Computed values

CaCu<sub>4</sub>In (F-43m), neutral indium on the copper site (InCu), 24-atom cell by r²SCAN → mean radial shift ⟨Δr⟩ of the defect's first neighbours (negative if inward) 0.077 angstrom, maximum host-atom displacement Δr<sub>max</sub> 0.092 angstrom
Al<sub>2</sub>Ga<sub>5</sub>N<sub>8</sub>Sc (Cm), neutral nitrogen-site vacancy (VN) (site 4 of 8), 32-atom cell by r²SCAN → mean radial shift ⟨Δr⟩ of the defect's first neighbours (negative if inward) -0.022 angstrom, maximum host-atom displacement Δr<sub>max</sub> 0.149 angstrom
CN<sub>2</sub>O<sub>3</sub>Ti<sub>6</sub> (P-1), neutral carbon on the nitrogen site (CN), 36-atom cell by r²SCAN → mean radial shift ⟨Δr⟩ of the defect's first neighbours (negative if inward) -0.001 angstrom, maximum host-atom displacement Δr<sub>max</sub> 0.020 angstrom
AlNaSi (P4/nmm), neutral aluminum on the silicon site (AlSi), 24-atom cell by r²SCAN → mean radial shift ⟨Δr⟩ of the defect's first neighbours (negative if inward) -0.018 angstrom, maximum host-atom displacement Δr<sub>max</sub> 0.085 angstrom
Co<sub>2</sub>GdSi<sub>2</sub> (I4/mmm), neutral gadolinium-site vacancy (VGd), 40-atom cell by PBEsol → mean radial shift ⟨Δr⟩ of the defect's first neighbours (negative if inward) -0.017 angstrom, maximum host-atom displacement Δr<sub>max</sub> 0.047 angstrom
Sc2In3 (P4/m), neutral In-on-Sc antisite, 30-atom cell by r²SCAN → mean radial shift ⟨Δr⟩ of the defect's first neighbours (negative if inward) 0.008 angstrom, maximum host-atom displacement Δr<sub>max</sub> 0.129 angstrom
Pt2Pd8Sn (P-1), neutral Pd vacancy (site 1 of 4), 33-atom cell by r²SCAN → mean radial shift ⟨Δr⟩ of the defect's first neighbours (negative if inward) -0.045 angstrom, maximum host-atom displacement Δr<sub>max</sub> 0.093 angstrom
La<sub>2</sub>NiRu<sub>3</sub> (R-3m), neutral nickel-site vacancy (VNi), 24-atom cell by r²SCAN → mean radial shift ⟨Δr⟩ of the defect's first neighbours (negative if inward) 0.087 angstrom, maximum host-atom displacement Δr<sub>max</sub> 0.119 angstrom
Ba<sub>2</sub>Se<sub>3</sub>Zn (Pnma), neutral selenium-site vacancy (VSe) (site 3 of 3), 48-atom cell by HSE06 → mean radial shift ⟨Δr⟩ of the defect's first neighbours (negative if inward) -0.207 angstrom, maximum host-atom displacement Δr<sub>max</sub> 0.715 angstrom
Ti5Cu3Al2 (P3m1), neutral Cu vacancy (site 3 of 3), 40-atom cell by r²SCAN → mean radial shift ⟨Δr⟩ of the defect's first neighbours (negative if inward) -0.019 angstrom, maximum host-atom displacement Δr<sub>max</sub> 0.112 angstrom
Pd5HgSe (P4/mmm), neutral Pd vacancy (12-fold site), 28-atom cell by r²SCAN → mean radial shift ⟨Δr⟩ of the defect's first neighbours (negative if inward) -0.020 angstrom, maximum host-atom displacement Δr<sub>max</sub> 0.088 angstrom
N<sub>3</sub>Sr<sub>3</sub>V (Cmcm), neutral strontium-site vacancy (v<sub>Sr</sub>) (site 2 of 2), 28-atom cell by r²SCAN → mean radial shift ⟨Δr⟩ of the defect's first neighbours (negative if inward) 0.192 angstrom, maximum host-atom displacement Δr<sub>max</sub> 0.322 angstrom
S<sub>7</sub>SeSn<sub>2</sub>Ta<sub>2</sub> (P3m1), neutral sulfur on the tin site (SSn) (site 2 of 2), 48-atom cell by r²SCAN+D3(BJ) → mean radial shift ⟨Δr⟩ of the defect's first neighbours (negative if inward) -0.088 angstrom, maximum host-atom displacement Δr<sub>max</sub> 0.093 angstrom
AlLa<sub>2</sub>Si (Pmc2<sub>1</sub>), neutral lanthanum-site vacancy (VLa) (15-fold site), 32-atom cell by r²SCAN → mean radial shift ⟨Δr⟩ of the defect's first neighbours (negative if inward) -0.011 angstrom, maximum host-atom displacement Δr<sub>max</sub> 0.139 angstrom
Al<sub>4</sub>CuNi<sub>3</sub> (Im-3m), neutral aluminum-site vacancy (VAl), 32-atom cell by r²SCAN → mean radial shift ⟨Δr⟩ of the defect's first neighbours (negative if inward) -0.017 angstrom, maximum host-atom displacement Δr<sub>max</sub> 0.156 angstrom
Ti6PtSn (Pm-3), neutral Pt vacancy, 32-atom cell by r²SCAN → mean radial shift ⟨Δr⟩ of the defect's first neighbours (negative if inward) 0.077 angstrom, maximum host-atom displacement Δr<sub>max</sub> 0.084 angstrom